Ga2In4As3Sb3 in P1, no. 1, Ga(Sb) (q = 0) (next to 1 Ga and 3 In), 36-atom simulation cell by DFT-HSE06 → computed energy gap between occupied and unoccupied states 0.000 eV
FeCr2(001) slab in Fmmm, no. 69, film 11.9 angstroms in thickness by DFT-r2SCAN (remark: doubtful: the cells may be in different spin or electronic states, so their differences needn't come from the stated change) → total magnetic moment per atom 0.75 Bohr magnetons per atom
CdCsCl2Br in P4/mmm, no. 123, V(Cl) (q = 0), 40-atom simulation cell by DFT-HSE06 (remark: doubtful: the k-mesh, or the interpolation on it, may be too coarse) → computed largest energy gap near the Fermi level 2.493 eV
VTi2Ge2 in P4/mbm, no. 127, Ti(Ge) (q = 0), 30 atoms per supercell, pure elements as reference by MS0 (remark: doubtful: it includes the strain energy of another functional's geometry) → E_f 3.10 eV